Formula & Symmetry & Theory & Bulk elastic modulus [GPa] \\
\hline
Hf5Ga6 & Cmmm & PET-MAD-S 1.6 (machine-learned potential) & 122 \\